Relaxed structures from a DFT study of the reaction N-H* + Ti(NMe2)4 → N-Ti(NMe2)3* + HNMe2 (first ligand exchange) on AlN(10-10), with one NH2 on each top Al and one H on each top N

They can include metastable forms, forms that only their symmetry keeps from distorting, and reference structures, such as a clean host or a free molecule. Many lattices were held, and may come from another functional. Learned potentials proposed many of the starting structures, and made any amorphous part.

A slab (48 Al, 8 C, 60 H, 64 N and 1 Ti atoms), relaxed in r2SCAN+rVV10 with the first 72 atoms held:
181
Lattice="10.556 0 0 -4.6852 8.7729 0 0 0 32.5" pbc="T T F"
H 1.182 0.505 6
H 3.919 1.971 6
H 6.657 3.428 6
H -1.161 4.895 6
H 1.577 6.352 6
H 4.315 7.818 6
H 2.739 0.37 6.476
H 5.476 1.83 6.475
H 8.215 3.294 6.476
H 0.396 4.754 6.476
H 3.135 6.218 6.476
H 5.872 7.679 6.476
N 1.778 0.233 6.77
N 4.515 1.695 6.77
N 7.253 3.156 6.771
N -0.566 4.62 6.77
N 2.173 6.081 6.771
N 4.91 7.544 6.77
H 8.093 1.277 7.665
H 0.274 2.738 7.665
H 3.012 4.201 7.665
H 5.75 5.662 7.665
H -2.068 7.125 7.665
H 0.67 8.586 7.665
Al 1.391 0.721 8.49
Al 4.128 2.183 8.49
Al 6.866 3.645 8.49
Al -0.952 5.107 8.49
Al 1.786 6.569 8.49
Al 4.524 8.031 8.49
N 8.298 0.921 8.607
N 0.48 2.384 8.607
N 3.218 3.846 8.607
N 5.956 5.308 8.607
N -1.863 6.77 8.607
N 0.875 8.232 8.607
N 3.023 0.95 9.423
N 5.761 2.412 9.423
N -2.057 3.875 9.423
N 0.681 5.337 9.423
N 3.418 6.799 9.423
N -4.4 8.261 9.423
Al 6.633 0.752 9.457
Al 9.371 2.214 9.457
Al 1.553 3.676 9.457
Al 4.29 5.138 9.457
Al 7.028 6.6 9.457
Al -0.79 8.062 9.457
Al 0.003 0.001 11.213
N 6.924 0.212 11.232
Al 2.741 1.463 11.213
N -0.894 1.674 11.232
Al 5.479 2.925 11.213
N 1.843 3.136 11.232
Al -2.339 4.387 11.213
N 4.581 4.598 11.232
Al 0.398 5.849 11.213
N -3.237 6.06 11.232
Al 3.136 7.311 11.213
N -0.499 7.522 11.232
Al 5.278 0.001 12.131
N 1.648 0.213 12.116
Al 8.016 1.463 12.131
N 4.386 1.676 12.116
Al 0.198 2.925 12.131
N 7.124 3.138 12.116
Al 2.936 4.387 12.131
N -0.694 4.6 12.116
Al 5.673 5.849 12.131
N 2.043 6.062 12.116
Al -2.145 7.311 12.131
N 4.781 7.524 12.116
Al 1.369 0.733 13.903
N 8.293 0.939 13.922
Al 4.112 2.196 13.906
N 0.479 2.409 13.912
Al 6.844 3.657 13.902
N 3.217 3.868 13.92
Al -0.978 5.117 13.904
N 5.951 5.331 13.92
Al 1.765 6.582 13.901
N -1.868 6.791 13.924
Al 4.507 8.036 13.914
N 0.866 8.254 13.919
Al 6.649 0.721 14.82
N 3.018 0.942 14.803
Al -1.162 2.189 14.811
N 5.762 2.401 14.806
Al 1.568 3.657 14.81
N 8.489 3.861 14.801
Al 4.305 5.128 14.825
N 0.672 5.331 14.798
Al 7.033 6.587 14.827
N 3.395 6.789 14.795
Al -0.776 8.043 14.816
N -4.396 8.265 14.796
N 6.907 0.205 16.621
Al 2.722 1.48 16.568
N -0.875 1.685 16.596
Al 5.471 2.949 16.573
N 1.839 3.129 16.602
Al 8.196 4.41 16.569
N 4.595 4.593 16.612
Al 0.387 5.875 16.563
N 7.315 6.054 16.617
Al 3.18 7.331 16.602
N -0.492 7.537 16.622
Al 5.821 8.749 16.605
N 1.661 0.192 17.43
N 4.392 1.66 17.427
N 7.148 3.093 17.438
N -0.69 4.592 17.402
N 2.055 6.02 17.412
N 4.77 7.531 17.424
Al 5.275 0.012 17.528
Al 8.055 1.409 17.495
Al 0.197 2.931 17.515
Al 2.959 4.347 17.509
Al 5.626 5.929 17.538
Al -2.137 7.277 17.524
H 4.149 2.105 18.33
H -0.891 5 18.329
H 1.488 0.46 18.4
H 6.983 3.395 18.4
H 1.932 6.281 18.391
H 8.774 0.018 19.17
N 3.3 3.757 19.213
N -1.812 6.674 19.232
N 8.335 0.942 19.281
N 0.267 2.665 19.339
N 5.794 5.503 19.332
H 0.473 7.355 19.437
H 1.881 8.167 19.391
N 0.866 8.299 19.372
H 9.118 1.542 19.583
H -2.647 6.225 19.603
H 4.042 4.281 19.675
H 0.894 2.041 19.829
H 6.36 4.805 19.791
H 0.159 3.495 19.913
H 2.538 3.567 19.851
H 5.685 6.285 19.967
H -1.444 7.261 19.975
H 3.421 1.238 20.226
H 5.429 2.4 20.263
H 1.926 0.314 20.485
H 7.362 1.053 20.474
H 3.093 5.929 20.519
C 2.805 0.755 20.987
H 6.752 3.319 21.027
H 3.278 7.622 20.992
C 6.042 2.49 21.164
C 2.94 6.638 21.345
N 6.778 1.249 21.414
H 1.226 4.612 21.553
H 2.431 1.542 21.669
Ti 0.765 8.392 21.733
N -1.152 8.507 21.702
N 1.554 6.677 21.771
H 5.39 2.751 22.006
H 8.543 2.187 22.091
H -2.768 7.205 22.067
H 3.613 6.34 22.169
C 1.076 5.422 22.285
C 7.798 1.461 22.446
H 0.009 5.479 22.51
C -2.012 7.79 22.617
H 8.313 0.523 22.668
H 1.609 5.127 23.206
H -1.431 7.107 23.24
H -2.553 8.479 23.286
H 7.347 1.832 23.369
H 4.024 1.347 23.664
N 0.835 8.642 23.668
H 2.356 7.261 24.094
C 4.748 0.889 24.344
C 1.755 8.023 24.593
H 5.388 1.694 24.749
H 2.446 8.757 25.047
H 4.194 0.472 25.201
H 1.218 7.545 25.43

A slab (48 Al, 8 C, 60 H, 64 N and 1 Ti atoms), relaxed in r2SCAN+rVV10 with the first 72 atoms held:
181
Lattice="10.556 0 0 -4.6852 8.7729 0 0 0 32.5" pbc="T T F"
H 1.182 0.505 6
H 3.919 1.971 6
H 6.657 3.428 6
H -1.161 4.895 6
H 1.577 6.352 6
H 4.315 7.818 6
H 2.739 0.37 6.476
H 5.476 1.83 6.475
H 8.215 3.294 6.476
H 0.396 4.754 6.476
H 3.135 6.218 6.476
H 5.872 7.679 6.476
N 1.778 0.233 6.77
N 4.515 1.695 6.77
N 7.253 3.156 6.771
N -0.566 4.62 6.77
N 2.173 6.081 6.771
N 4.91 7.544 6.77
H 8.093 1.277 7.665
H 0.274 2.738 7.665
H 3.012 4.201 7.665
H 5.75 5.662 7.665
H -2.068 7.125 7.665
H 0.67 8.586 7.665
Al 1.391 0.721 8.49
Al 4.128 2.183 8.49
Al 6.866 3.645 8.49
Al -0.952 5.107 8.49
Al 1.786 6.569 8.49
Al 4.524 8.031 8.49
N 8.298 0.921 8.607
N 0.48 2.384 8.607
N 3.218 3.846 8.607
N 5.956 5.308 8.607
N -1.863 6.77 8.607
N 0.875 8.232 8.607
N 3.023 0.95 9.423
N 5.761 2.412 9.423
N -2.057 3.875 9.423
N 0.681 5.337 9.423
N 3.418 6.799 9.423
N -4.4 8.261 9.423
Al 6.633 0.752 9.457
Al 9.371 2.214 9.457
Al 1.553 3.676 9.457
Al 4.29 5.138 9.457
Al 7.028 6.6 9.457
Al -0.79 8.062 9.457
Al 0.003 0.001 11.213
N 6.924 0.212 11.232
Al 2.741 1.463 11.213
N -0.894 1.674 11.232
Al 5.479 2.925 11.213
N 1.843 3.136 11.232
Al -2.339 4.387 11.213
N 4.581 4.598 11.232
Al 0.398 5.849 11.213
N -3.237 6.06 11.232
Al 3.136 7.311 11.213
N -0.499 7.522 11.232
Al 5.278 0.001 12.131
N 1.648 0.213 12.116
Al 8.016 1.463 12.131
N 4.386 1.676 12.116
Al 0.198 2.925 12.131
N 7.124 3.138 12.116
Al 2.936 4.387 12.131
N -0.694 4.6 12.116
Al 5.673 5.849 12.131
N 2.043 6.062 12.116
Al -2.145 7.311 12.131
N 4.781 7.524 12.116
Al 1.369 0.732 13.903
N 8.295 0.942 13.919
Al 4.108 2.194 13.905
N 0.475 2.406 13.917
Al 6.846 3.658 13.903
N 3.215 3.868 13.919
Al -0.973 5.118 13.905
N 5.953 5.332 13.921
Al 1.764 6.582 13.902
N -1.866 6.791 13.92
Al 4.505 8.042 13.906
N 0.871 8.255 13.919
Al 6.648 0.733 14.82
N 3.015 0.941 14.799
Al -1.17 2.192 14.821
N 5.755 2.406 14.801
Al 1.568 3.655 14.816
N 8.49 3.866 14.804
Al 4.307 5.118 14.821
N 0.675 5.331 14.8
Al -3.509 6.579 14.827
N 3.408 6.79 14.8
Al -0.775 8.043 14.819
N -4.402 8.253 14.802
Al -0.004 0.023 16.578
N 6.921 0.222 16.611
Al 2.724 1.476 16.573
N -0.888 1.678 16.608
Al 5.473 2.944 16.575
N 1.848 3.132 16.601
Al 8.198 4.4 16.58
N 4.593 4.598 16.61
Al 0.379 5.873 16.571
N -3.233 6.058 16.621
Al 3.117 7.339 16.57
N -0.497 7.532 16.609
N 1.668 0.181 17.439
N 4.393 1.656 17.41
N 7.133 3.109 17.438
N -0.685 4.573 17.405
N 2.055 6.025 17.419
N 4.783 7.509 17.395
Al 0.213 2.911 17.531
Al 2.959 4.354 17.526
Al 5.677 5.848 17.538
Al 0.601 8.768 17.533
Al 8.04 1.438 17.554
Al -2.124 7.277 17.56
H -0.821 4.957 18.35
H 4.567 7.868 18.338
H 1.445 0.542 18.377
H 4.162 1.996 18.352
H 6.94 3.48 18.379
H 1.89 6.357 18.374
N 8.407 0.866 19.242
N 3.305 3.812 19.236
N 0.545 2.431 19.257
N 5.963 5.427 19.298
N -1.768 6.701 19.256
N 0.858 8.342 19.317
H 0.41 7.457 19.548
H 1.848 8.247 19.538
H 9.358 1.011 19.567
H 1.491 2.563 19.6
H 4.259 3.801 19.572
H -2.198 5.867 19.636
H 6.576 6.087 19.768
H 5.137 5.364 19.882
H 7.788 0.936 20.048
H -0.095 2.644 20.012
H 2.72 4.063 20.022
H -1.501 7.287 20.046
H 5.433 2.101 20.218
H 3.439 1.155 20.306
H 0.952 5.231 20.409
H 3.312 6.485 20.371
H 1.904 0.323 20.618
H 6.908 3.001 20.614
C 6.066 2.434 21.045
C 2.817 0.719 21.093
C 3.089 6.692 21.434
C 0.973 5.533 21.474
H 5.49 3.155 21.657
N 1.672 6.775 21.686
H 3.585 7.634 21.688
N 6.526 1.297 21.811
H 2.489 1.544 21.756
H -0.07 5.614 21.796
N -1.156 8.459 21.811
H 1.436 4.701 22.035
H 3.563 5.885 22.023
Ti 0.784 8.441 22.024
H 8.444 2.077 22.217
H -2.845 7.245 22.182
C 7.555 1.695 22.749
C -2.042 7.772 22.729
H -1.495 7.036 23.323
H 7.865 0.851 23.369
H 7.213 2.501 23.42
H -2.535 8.47 23.426
N 0.851 8.314 23.937
H 4.548 1.397 24.009
H 1.827 6.492 24.224
C 4.944 0.63 24.685
C 1.384 7.3 24.81
H 4.115 0.283 25.323
H 5.68 1.116 25.347
H 0.602 6.87 25.46
H 2.159 7.708 25.482

A slab (48 Al, 8 C, 60 H, 64 N and 1 Ti atoms), relaxed in r2SCAN+rVV10 with the first 72 atoms held:
181
Lattice="10.556 0 0 -4.6852 8.7729 0 0 0 32.5" pbc="T T F"
H 1.182 0.505 6
H 3.919 1.971 6
H 6.657 3.428 6
H -1.161 4.895 6
H 1.577 6.352 6
H 4.315 7.818 6
H 2.739 0.37 6.476
H 5.476 1.83 6.475
H 8.215 3.294 6.476
H 0.396 4.754 6.476
H 3.135 6.218 6.476
H 5.872 7.679 6.476
N 1.778 0.233 6.77
N 4.515 1.695 6.77
N 7.253 3.156 6.771
N -0.566 4.62 6.77
N 2.173 6.081 6.771
N 4.91 7.544 6.77
H 8.093 1.277 7.665
H 0.274 2.738 7.665
H 3.012 4.201 7.665
H 5.75 5.662 7.665
H -2.068 7.125 7.665
H 0.67 8.586 7.665
Al 1.391 0.721 8.49
Al 4.128 2.183 8.49
Al 6.866 3.645 8.49
Al -0.952 5.107 8.49
Al 1.786 6.569 8.49
Al 4.524 8.031 8.49
N 8.298 0.921 8.607
N 0.48 2.384 8.607
N 3.218 3.846 8.607
N 5.956 5.308 8.607
N -1.863 6.77 8.607
N 0.875 8.232 8.607
N 3.023 0.95 9.423
N 5.761 2.412 9.423
N -2.057 3.875 9.423
N 0.681 5.337 9.423
N 3.418 6.799 9.423
N -4.4 8.261 9.423
Al 6.633 0.752 9.457
Al 9.371 2.214 9.457
Al 1.553 3.676 9.457
Al 4.29 5.138 9.457
Al 7.028 6.6 9.457
Al -0.79 8.062 9.457
Al 0.003 0.001 11.213
N 6.924 0.212 11.232
Al 2.741 1.463 11.213
N -0.894 1.674 11.232
Al 5.479 2.925 11.213
N 1.843 3.136 11.232
Al -2.339 4.387 11.213
N 4.581 4.598 11.232
Al 0.398 5.849 11.213
N -3.237 6.06 11.232
Al 3.136 7.311 11.213
N -0.499 7.522 11.232
Al 5.278 0.001 12.131
N 1.648 0.213 12.116
Al 8.016 1.463 12.131
N 4.386 1.676 12.116
Al 0.198 2.925 12.131
N 7.124 3.138 12.116
Al 2.936 4.387 12.131
N -0.694 4.6 12.116
Al 5.673 5.849 12.131
N 2.043 6.062 12.116
Al -2.145 7.311 12.131
N 4.781 7.524 12.116
Al 1.369 0.732 13.904
N 8.296 0.945 13.918
Al 4.107 2.194 13.904
N 0.478 2.407 13.919
Al 6.845 3.656 13.905
N 3.215 3.868 13.919
Al -0.974 5.118 13.904
N 5.952 5.33 13.919
Al 1.765 6.58 13.904
N -1.867 6.793 13.918
Al 4.503 8.043 13.904
N 0.873 8.255 13.919
Al 6.651 0.733 14.818
N 3.016 0.942 14.802
Al -1.168 2.195 14.821
N 5.753 2.405 14.803
Al 1.57 3.656 14.82
N -2.065 3.867 14.804
Al 4.308 5.118 14.821
N 0.672 5.327 14.801
Al -3.511 6.58 14.82
N 3.412 6.79 14.8
Al -0.774 8.042 14.817
N -4.408 8.254 14.802
Al 10.54 0.021 16.575
N 6.937 0.219 16.604
Al 2.726 1.483 16.576
N -0.886 1.683 16.61
Al 5.462 2.942 16.577
N 1.853 3.143 16.61
Al 8.2 4.408 16.579
N 4.589 4.603 16.612
Al 0.38 5.867 16.574
N -3.229 6.067 16.61
Al 3.122 7.33 16.573
N -0.493 7.526 16.604
N 1.649 0.194 17.419
N 4.395 1.643 17.428
N 7.126 3.115 17.423
N -0.69 4.576 17.43
N 2.047 6.037 17.417
N 4.786 7.497 17.424
Al 8.036 1.455 17.54
Al 0.22 2.912 17.542
Al 2.955 4.378 17.541
Al 5.695 5.836 17.545
Al -2.127 7.305 17.536
Al 0.619 8.75 17.531
H 1.444 0.54 18.366
H 4.183 2.01 18.368
H 6.92 3.467 18.369
H -0.894 4.939 18.372
H 1.831 6.404 18.356
H 4.575 7.867 18.362
N 1.036 8.21 19.231
N 8.441 0.972 19.253
N 0.602 2.417 19.264
N 3.345 3.883 19.258
N 6.084 5.333 19.263
N -1.766 6.837 19.265
H 2.01 8.378 19.478
H 9.4 1.127 19.55
H 1.566 2.541 19.56
H 4.301 4.04 19.564
H 7.049 5.477 19.552
H -0.818 7.005 19.593
H 7.834 1.129 20.048
H 0.012 2.706 20.035
H 2.735 4.082 20.04
H 5.494 5.61 20.038
H -2.388 7.114 20.015
H 0.495 8.559 20.02
H 3.215 0.987 20.548
H 5.521 2.157 20.493
H 1.031 5.679 20.622
H 4.262 7.564 20.748
H -0.565 4.97 20.842
H 2.904 6.437 20.806
C 0.335 5.306 21.38
C 3.589 7.018 21.429
C 3.405 0.846 21.627
C 5.531 1.965 21.579
N 4.819 0.753 21.922
H 6.576 1.908 21.901
H 0.785 4.419 21.864
H -1.798 8.707 21.942
H 4.202 6.305 22.01
H 2.941 1.702 22.145
H 5.078 2.848 22.062
N 0.005 6.337 22.342
N 2.878 7.933 22.294
H 9.081 0.632 22.37
H -2.006 5.734 22.583
Ti 0.985 7.967 22.656
C 3.795 8.768 23.043
C -1.1 5.922 23.184
H 4.504 8.164 23.633
H 7.937 0.646 23.733
H -0.871 4.987 23.723
H -1.334 6.691 23.925
H 4.496 1.395 24.517
N 0.804 8.335 24.519
H 1.808 6.514 24.84
C 4.906 0.673 25.226
C 1.376 7.346 25.408
H 4.095 0.348 25.899
H 5.651 1.19 25.854
H 2.177 7.775 26.033
H 0.618 6.925 26.089

A slab (48 Al, 8 C, 60 H, 64 N and 1 Ti atoms), relaxed in r2SCAN+rVV10 with the first 72 atoms held:
181
Lattice="10.556 0 0 -4.6852 8.7729 0 0 0 32.5" pbc="T T F"
H 1.182 0.505 6
H 3.919 1.971 6
H 6.657 3.428 6
H -1.161 4.895 6
H 1.577 6.352 6
H 4.315 7.818 6
H 2.739 0.37 6.476
H 5.476 1.83 6.475
H 8.215 3.294 6.476
H 0.396 4.754 6.476
H 3.135 6.218 6.476
H 5.872 7.679 6.476
N 1.778 0.233 6.77
N 4.515 1.695 6.77
N 7.253 3.156 6.771
N -0.566 4.62 6.77
N 2.173 6.081 6.771
N 4.91 7.544 6.77
H 8.093 1.277 7.665
H 0.274 2.738 7.665
H 3.012 4.201 7.665
H 5.75 5.662 7.665
H -2.068 7.125 7.665
H 0.67 8.586 7.665
Al 1.391 0.721 8.49
Al 4.128 2.183 8.49
Al 6.866 3.645 8.49
Al -0.952 5.107 8.49
Al 1.786 6.569 8.49
Al 4.524 8.031 8.49
N 8.298 0.921 8.607
N 0.48 2.384 8.607
N 3.218 3.846 8.607
N 5.956 5.308 8.607
N -1.863 6.77 8.607
N 0.875 8.232 8.607
N 3.023 0.95 9.423
N 5.761 2.412 9.423
N -2.057 3.875 9.423
N 0.681 5.337 9.423
N 3.418 6.799 9.423
N -4.4 8.261 9.423
Al 6.633 0.752 9.457
Al 9.371 2.214 9.457
Al 1.553 3.676 9.457
Al 4.29 5.138 9.457
Al 7.028 6.6 9.457
Al -0.79 8.062 9.457
Al 0.003 0.001 11.213
N 6.924 0.212 11.232
Al 2.741 1.463 11.213
N -0.894 1.674 11.232
Al 5.479 2.925 11.213
N 1.843 3.136 11.232
Al -2.339 4.387 11.213
N 4.581 4.598 11.232
Al 0.398 5.849 11.213
N -3.237 6.06 11.232
Al 3.136 7.311 11.213
N -0.499 7.522 11.232
Al 5.278 0.001 12.131
N 1.648 0.213 12.116
Al 8.016 1.463 12.131
N 4.386 1.676 12.116
Al 0.198 2.925 12.131
N 7.124 3.138 12.116
Al 2.936 4.387 12.131
N -0.694 4.6 12.116
Al 5.673 5.849 12.131
N 2.043 6.062 12.116
Al -2.145 7.311 12.131
N 4.781 7.524 12.116
Al 1.369 0.732 13.904
N 8.296 0.944 13.919
Al 4.107 2.194 13.905
N 0.477 2.407 13.919
Al 6.845 3.656 13.904
N 3.215 3.868 13.919
Al -0.974 5.117 13.905
N 5.953 5.33 13.918
Al 1.764 6.58 13.904
N -1.866 6.792 13.918
Al 4.503 8.042 13.904
N 0.872 8.255 13.92
Al 6.651 0.733 14.82
N 3.014 0.942 14.802
Al -1.168 2.193 14.823
N 5.754 2.405 14.802
Al 1.57 3.656 14.821
N 8.49 3.865 14.804
Al 4.307 5.118 14.819
N 0.672 5.328 14.802
Al -3.511 6.579 14.82
N 3.41 6.79 14.799
Al -0.775 8.042 14.819
N -4.406 8.253 14.801
Al 10.543 0.02 16.576
N 6.932 0.219 16.61
Al 2.721 1.481 16.576
N -0.884 1.682 16.612
Al 5.464 2.945 16.577
N 1.852 3.142 16.611
Al 8.199 4.403 16.579
N 4.591 4.604 16.608
Al 0.381 5.869 16.576
N -3.229 6.063 16.608
Al 3.119 7.331 16.572
N -0.495 7.529 16.609
N 1.653 0.186 17.43
N 4.387 1.655 17.417
N 7.129 3.108 17.434
N -0.691 4.576 17.424
N 2.048 6.036 17.42
N 4.784 7.498 17.413
Al 0.219 2.916 17.542
Al 2.958 4.375 17.54
Al 5.691 5.843 17.536
Al -2.126 7.293 17.542
Al 0.61 8.769 17.53
Al 8.041 1.443 17.552
H 4.57 7.879 18.348
H 1.444 0.547 18.372
H 4.181 2.011 18.362
H 6.918 3.462 18.377
H -0.902 4.931 18.367
H 1.84 6.409 18.357
N 8.484 0.907 19.239
N 0.985 8.292 19.241
N 0.609 2.44 19.267
N 3.361 3.883 19.257
N 6.062 5.368 19.263
N -1.755 6.766 19.26
H 9.449 1.069 19.515
H 4.321 4.073 19.538
H 1.569 2.581 19.567
H 7.03 5.468 19.556
H -0.801 6.896 19.579
H 1.929 8.368 19.6
H 0.004 2.699 20.037
H 2.765 4.143 20.034
H 5.477 5.668 20.033
H -2.364 7.032 20.024
H 0.342 8.348 20.021
H 7.907 1.008 20.067
H 5.756 2.33 20.544
H 3.493 6.847 20.554
H 7.336 3.094 20.694
H 1.225 5.772 20.671
H 2.6 0.431 20.778
H 3.898 1.626 20.856
C 6.489 2.693 21.271
C 3.251 0.994 21.468
C 3.39 7.055 21.634
C 1.239 6.012 21.749
H 6.04 3.544 21.813
H 3.962 7.962 21.85
N 2.004 7.209 22.012
H 2.594 1.664 22.05
H 0.199 6.128 22.07
N 6.923 1.635 22.164
H 8.964 2.179 22.222
H 3.86 6.213 22.174
N 4.008 0.11 22.328
H 1.662 5.14 22.277
H -2.151 7.365 22.492
Ti 5.911 0.062 22.651
C 8.106 2.032 22.901
C -1.557 8.05 23.124
H 7.953 2.984 23.436
H 8.382 1.271 23.635
H -2.272 8.658 23.701
H -0.986 7.442 23.831
N 1.457 8.619 24.533
H 5.193 1.712 24.736
H 2.409 6.767 24.654
C 2.049 7.56 25.311
C 5.635 0.924 25.356
H 2.898 7.925 25.913
H 6.434 1.385 25.96
H 1.324 7.122 26.018
H 4.857 0.573 26.054

A slab (48 Al, 8 C, 60 H, 64 N and 1 Ti atoms), relaxed in r2SCAN+rVV10 with the first 72 atoms held:
181
Lattice="10.556 0 0 -4.6852 8.7729 0 0 0 32.5" pbc="T T F"
H 1.182 0.505 6
H 3.92 1.971 6
H 6.657 3.428 6
H -1.161 4.895 6
H 1.577 6.352 6
H 4.315 7.818 6
H 2.739 0.37 6.476
H 5.476 1.83 6.475
H 8.215 3.294 6.476
H 0.396 4.754 6.476
H 3.135 6.218 6.476
H 5.872 7.679 6.476
N 1.778 0.233 6.77
N 4.515 1.695 6.77
N 7.253 3.156 6.77
N -0.566 4.62 6.77
N 2.173 6.081 6.771
N 4.91 7.544 6.77
H 8.093 1.277 7.665
H 0.274 2.738 7.665
H 3.012 4.201 7.665
H 5.75 5.662 7.665
H -2.068 7.125 7.665
H 0.67 8.586 7.665
Al 1.391 0.721 8.49
Al 4.128 2.183 8.49
Al 6.866 3.645 8.49
Al -0.952 5.107 8.49
Al 1.786 6.569 8.49
Al 4.524 8.031 8.49
N 8.298 0.921 8.608
N 0.48 2.384 8.607
N 3.218 3.846 8.607
N 5.956 5.308 8.607
N -1.863 6.77 8.607
N 0.875 8.232 8.607
N 3.023 0.95 9.423
N 5.761 2.412 9.423
N -2.057 3.875 9.423
N 0.681 5.337 9.423
N 3.418 6.799 9.423
N -4.4 8.261 9.423
Al 6.633 0.752 9.457
Al 9.371 2.214 9.457
Al 1.553 3.676 9.457
Al 4.29 5.138 9.457
Al 7.028 6.6 9.457
Al -0.79 8.062 9.457
Al 0.003 0.001 11.213
N 6.924 0.212 11.232
Al 2.741 1.463 11.213
N -0.894 1.674 11.232
Al 5.479 2.925 11.213
N 1.844 3.136 11.232
Al -2.339 4.387 11.213
N 4.581 4.598 11.232
Al 0.398 5.849 11.213
N -3.237 6.06 11.232
Al 3.136 7.311 11.213
N -0.499 7.522 11.232
Al 5.278 0.001 12.131
N 1.648 0.214 12.116
Al 8.016 1.463 12.131
N 4.386 1.676 12.116
Al 0.198 2.925 12.131
N 7.124 3.138 12.116
Al 2.936 4.387 12.131
N -0.694 4.6 12.116
Al 5.673 5.849 12.131
N 2.043 6.062 12.116
Al -2.145 7.311 12.131
N 4.781 7.524 12.116
Al 1.369 0.733 13.905
N 8.296 0.945 13.918
Al 4.107 2.194 13.905
N 0.477 2.407 13.92
Al 6.845 3.656 13.905
N 3.215 3.868 13.92
Al -0.974 5.118 13.904
N 5.952 5.33 13.919
Al 1.764 6.58 13.904
N -1.867 6.793 13.919
Al 4.502 8.043 13.904
N 0.872 8.255 13.919
Al 6.651 0.733 14.818
N 3.015 0.943 14.804
Al -1.168 2.195 14.822
N 5.752 2.405 14.804
Al 1.569 3.656 14.822
N -2.065 3.867 14.803
Al 4.307 5.118 14.822
N 0.672 5.328 14.802
Al -3.512 6.58 14.82
N 3.411 6.79 14.8
Al -0.774 8.043 14.818
N -4.408 8.254 14.802
Al 10.539 0.022 16.576
N 6.935 0.22 16.604
Al 2.725 1.484 16.578
N -0.886 1.684 16.612
Al 5.461 2.944 16.579
N 1.852 3.143 16.612
Al 8.199 4.408 16.578
N 4.588 4.604 16.612
Al 0.379 5.869 16.575
N -3.231 6.067 16.609
Al 3.121 7.331 16.573
N -0.494 7.529 16.606
N 1.648 0.194 17.423
N 4.392 1.646 17.432
N 7.125 3.116 17.424
N -0.692 4.579 17.428
N 2.046 6.039 17.417
N 4.786 7.497 17.423
Al 8.034 1.455 17.54
Al 0.218 2.917 17.545
Al 2.953 4.38 17.541
Al 5.694 5.837 17.544
Al -2.128 7.304 17.534
Al 0.618 8.755 17.535
H 1.444 0.541 18.371
H 4.181 2.012 18.372
H 6.921 3.467 18.37
H -0.898 4.943 18.37
H 1.834 6.398 18.359
H 4.575 7.876 18.358
N 8.45 0.965 19.246
N 1.039 8.222 19.235
N 0.598 2.438 19.272
N 3.335 3.895 19.263
N 6.085 5.335 19.262
N -1.752 6.824 19.257
H 9.405 1.141 19.547
H 2.022 8.34 19.472
H 1.563 2.555 19.566
H 4.29 4.049 19.573
H 7.051 5.47 19.551
H -0.801 7.016 19.561
H 7.839 1.072 20.046
H 0.009 2.739 20.04
H 2.72 4.126 20.035
H 5.497 5.615 20.038
H -2.367 7.096 20.015
H 0.529 8.568 20.044
H 5.492 2.156 20.483
H 3.278 0.89 20.589
H 4.268 7.538 20.693
H 0.848 6.128 20.849
H 2.968 6.408 21.104
H -0.595 5.276 21.402
C 3.7 7.099 21.531
C 5.516 2.019 21.577
C 3.462 0.782 21.673
C 0.408 5.611 21.711
H 6.566 2.036 21.891
H 1.012 4.708 21.918
N 4.875 0.786 21.986
H 5.018 2.897 22.021
H -1.686 8.623 22.007
H 9.264 0.813 22.055
H 4.408 6.506 22.139
H 2.942 1.623 22.162
N 3.06 8.13 22.316
C 8.719 0.285 22.856
N 0.342 6.484 22.866
Ti 1.21 8.192 22.877
H 8.234 1.034 23.488
H 4.788 8.538 23.47
H -1.38 5.6 23.71
C -0.34 5.853 23.975
H 0.154 4.913 24.272
H 4.614 1.692 24.558
N 5.885 0.041 24.674
H -0.362 6.519 24.84
H 2.544 7.251 25.089
C 5.239 1.175 25.288
C 2.053 8.091 25.594
H 5.974 1.894 25.688
H 2.842 8.737 26.013
H 4.601 0.867 26.133
H 1.48 7.681 26.441
